DFT results

LDA predicts that perovskite-phase BaZrO3 with 2 gadolinium substituted for barium and 1 barium vacancy for every 8 formula units (lowest arrangement found, stress-free, space group Pmm2, pseudocubic axes a ≤ b ≤ c, single domain at 0 K and fixed strain) (remark: the same calculation in r2SCAN+rVV10 missed its lab check) has a mean static relative permittivity of 29.7, an ε_a(0) of 28.1, a static relative permittivity along the b axis of 29.1 and a static dielectric constant along c of 31.9.

r2SCAN-D4//ωB97X-D3(BJ) gives gas-phase dissociative electron capture by [LaCl3(py)] producing Cl⁻ and neutral [LaCl2(py)] (py: pyridine) (remark: not checked against measurements) a thermodynamic threshold (T = 0 K) of 1.42 eV.

r2SCAN+rVV10 predicts that a surface Zn atom (bonded to 3 O, and to N of the adsorbate; 1.2 Å below the adsorbate-free surface's top heavy atom) beside intact adsorbed NH3 on hydroxylated wurtzite ZnO(0001), with 5.6 bridging OH per nm² (coverage 0.92 per nm²) (remark: the slab has an unscreened polarization field; a bond of the surface opens) has a shortest Zn–O bond length of 1.97 Å, a maximum Zn–O bond length of 2.01 Å and a d(Zn–N_ads) of 2.03 Å.

HSE06 on r2SCAN+rVV10 geometries predicts that polar orthorhombic (Pca21) HfO2 with Sc on 6.25% of the cation sites and compensating vacancies on 1.56% of the O sites ((111) film at +2% biaxial strain, one quasi-random Hf30Sc2O63 cell, uniform polarization reversal with oxygen crossing the cation planes, through Pbcm) has a computed E_gap (at the transition state) of 4.95 eV.

r2SCAN ΔSCF on HSE06 geometries gives an added F atom (bonded to 1 Si at 1.59 Å; 0.9 Å into the amorphous SiO2 from the Si/SiO2 interface at the channel's lower face) at a Si dangling bond (backed by two Si and one O) with added F (charge 0; 0.2 Å into the amorphous SiO2 from the Si/SiO2 interface at the channel's lower face) in a stack of La-doped HfO2/SiO2 on Si(001) (remark: atoms' shifts narrowly missed their lab check; one small model of the interface) a Si-VBM-referenced F 1s binding energy E_b with single-line calibration to experiment of 685.58 eV.

RPBE predicts that the bcc-W Σ17(530)[001] STGB (solute: C) (1.14 solute atoms per nm²) (remark: the same calculation in r2SCAN missed its lab check) has a minimum segregation energy over all sites, relative to the most stable bulk W site (negative if bound) of -2.51 eV.

r2SCAN+rVV10 predicts that the band of the O-H stretch of weakly hydrogen-bonded OH bonded to Si (one mode per cell) at the reacting site after the step O-HfCl3* + MeNH2 → O-HfCl2(NHMe)* + HCl (earlier: HfCl4 binds at O-H and loses Cl as HCl) on alpha-cristobalite SiO2 (101) surface carrying 4.9 × 10¹⁴ single silanols/cm² (1.6 nm² cell) (remark: such values missed their lab check in r2SCAN+rVV10; the product may have lower forms; rough for a hydrogen-bonded group) has an anharmonicity-corrected wavenumber (Morse model) of 3602 cm-1.

r2SCAN with semicore states predicts that an O atom (bonded to 3 Ga at 1.84 to 1.89 Å) in a-GaZnO (Ga:Zn = 5:1) (defect-free, quenched sample 6) (remark: such values missed their lab check; a learned potential made the glass) has a nuclear quadrupole coupling constant C_Q of ¹⁷O of 6.14 MHz.